Computed values

r²SCAN+rVV10 predicts that a surface Co atom (bonded to H and 9 Co, and to Si of the adsorbate; 0.1 Å above the adsorbate-free surface's top heavy atom; one of 6 alike) beside intact adsorbed trisilylamine on clean Co(0001) (coverage 1.19 per nm²) (remark: at best metastable, as a reacted form is lower) has a d(Co–H) of 1.59 Å, a shortest Co–Co bond of 2.40 Å, a longest Co–Co bond length of 2.53 Å and a length of the Co-Si bond to the adsorbed species of 2.30 Å.